First-principles data

Task: estimate the PBEsol result for P2S5 (Fdd2).
Answer: E_form -0.1 eV/atom
Experiment gives P4S10 (P-1) a formation enthalpy of -309.2 kJ/mol, or -0.2289 eV/atom (298 K).

Task: estimate the MACE-MPA-0 (machine-learned potential) result for NiPtCuAl (F-43m).
Answer: E_form -0.5 eV/atom

Task: estimate the PET-OMat-S (machine-learned potential) result for ordered Zr0.5Hf0.5N (P4/mmm).
Answer: E_form -1.8 eV/atom

Q: What does PBE give for ScHf2TaO8 (I-4) (remark: doubtful)?
A: The E_form is -3.3 eV/atom.

Task: estimate the PBE+D3(BJ) result for AgSbCl4 (P-1).
Answer: E_form -0.6 eV/atom

Q: What does PBEsol give for Pb2ZrSnO6 (P4/mmm)?
A: The E_form is -2.0 eV/atom.

Q: What does r2SCAN give for CaMgFeH6 (F-43m)?
A: The E_form is -0.4 eV/atom.

Q: What does r2SCAN give for CrTiZrN3 (P3m1) (remark: doubtful: it includes the strain energy of another functional's geometry)?
A: The E_form is -1.5 eV/atom.